Q: What does r²SCAN with independent particles and HSE06's gap give for Ti₅MgAs₂O₁₆ in Cmmm?
A: The IPA optical dielectric constant is 5.11, the Abbe value is 19.6, the spread in the absorption edge across light polarizations is 0.19 eV and the optical absorption coefficient α at 589 nm is 0.00 per μm.

Q: What does r²SCAN with independent particles and HSE06's gap give for Cu2MoTe4 in I-42m (gap: HSE06, wavelength: 589, thickness: 500)?
A: The IPA optical dielectric constant is 11.80.

Task: estimate the r²SCAN+rVV10 with independent particles and HSE06's gap result for tin selenohypodiphosphate in P2₁/c.
Answer: IPA optical dielectric constant 9.91, spread in the absorption edge across light polarizations 0.35 eV, photovoltaic efficiency limit for an absorber thickness of 500 nm 19.3 % and optical absorption coefficient α at 589 nm 1.84 per μm

Task: estimate the r²SCAN with independent particles and HSE06's gap result for Mo2Sb3O9(BO3) in P1.
Answer: IPA optical dielectric constant 4.60, Abbe value 14.5, spread in the absorption edge across light polarizations 0.27 eV, photovoltaic efficiency limit for an absorber thickness of 500 nm 2.4 % and optical absorption coefficient α at 589 nm 0.00 per μm

Task: estimate the r²SCAN+rVV10 with independent particles and HSE06's gap result for BaP₂ in P2₁/c.
Answer: IPA optical dielectric constant 9.35, spread in the absorption edge across light polarizations 0.50 eV, photovoltaic efficiency limit for an absorber thickness of 500 nm 25.5 % and optical absorption coefficient α at 589 nm 15.76 per μm

Q: What does r²SCAN+rVV10 with independent particles and HSE06's gap give for CsAgO2 in Cmcm?
A: The IPA optical dielectric constant is 3.93, the Abbe value is 11.5, the spread in the absorption edge across light polarizations is 0.20 eV, the photovoltaic efficiency limit for an absorber thickness of 500 nm is 2.8 % and the optical absorption coefficient α at 589 nm is 0.00 per μm.

Q: What does r²SCAN with independent particles and r²SCAN's gap give for HfHgF₆ in I4/m (gap: own, wavelength: 589, thickness: 500)?
A: The IPA optical dielectric constant is 2.28.

Task: estimate the r²SCAN+rVV10 with independent particles and HSE06's gap result for lithium magnesium nitride in Pnma.
Answer: IPA optical dielectric constant 4.32, Abbe value 18.5, spread in the absorption edge across light polarizations 0.08 eV, photovoltaic efficiency limit for an absorber thickness of 500 nm 0.8 % and optical absorption coefficient α at 589 nm 0.00 per μm